First-principles data

Zr2InSn (P4/mmm) | HSE | compression modulus 102 GPa
AlCHf$_{2}$ (R$\bar{3}$m, rhombohedral) | GGA-PBEsol | compression modulus 139 GPa